First-principles data

[rev-vdW-DF2] rock-salt NaCl in Fm-3m: calculated band gap = 5.02 eV; vs observed: band gap 8.6 eV (298 K)
[HISS] BeHg₃S₄ in #215: calculated band gap = 1.73 eV
[r2SCAN+D3(BJ)+SOC] weberite-type La₃TaO₇ in #63, +0.5% uniaxial deformation along [100]: calculated band gap = 3.94 eV; vs observed: unstrained La3TaO7 (orthorhombic weberite, Cmcm): band gap 4.6 eV
[B1WC] ordered Sn₀.₅Ge₀.₅O₂ in #65: calculated band gap = 2.61 eV
[PBEsol+D4] RbCl2 in I4/mmm: calculated band gap = 2.48 eV
[PBEsol] Ba₂SeH₂ in #164, keeping the Sr₂SeH₂ lattice: calculated band gap = 1.55 eV
[GLLB-SC] CaC2-type BaO₂, biaxially strained by -3% in the (110) plane: calculated band gap = 5.23 eV
[HSE06] ZnAl₆SiN₈ in #111, keeping the ZnGa₆SiN₈ lattice: calculated band gap = 3.73 eV
[HISS] Cd₃Zn₂SeTe₄ in #160: calculated band gap = 1.67 eV
[HSE06] TaSi₂C₃ in #186: calculated band gap = 0.00 eV
[HSE06] CdSnZn₂Te₄ in #82, -0.75% uniaxial deformation along [001]: calculated band gap = 0.90 eV
[HSE06] Ti2MoAl3 in Cmmm: calculated band gap = 0.00 eV
[HSE12s] Y₃PdAg₂ in #164: calculated band gap = 0.00 eV
[r2SCAN50] TeSe3O in P1, +1% biaxial strain in the (010) plane: calculated band gap = 4.45 eV
[mTASK] ordered ZnS₀.₈Se₀.₂ in #160: calculated band gap = 3.47 eV
[r2SCAN] Lu₂B₂O₄SeS in #8: calculated band gap = 3.03 eV